Hf2Au (I4/mmm)
functional: r2SCAN meta-GGA
rms group velocity of electrons at the Fermi energy: 6.36 10⁵ m/s
plasma frequency for light polarized along a: 4.06 eV
ħω_p,b: 4.06 eV
ħω_p,c: 3.21 eV

Li6Mg3Tl (P21/m)
functional: r2SCAN meta-GGA
rms group velocity of electrons at the Fermi energy: 7.57 10⁵ m/s
plasma frequency for light polarized along a: 4.85 eV
ħω_p,b: 5.88 eV
ħω_p,c: 4.67 eV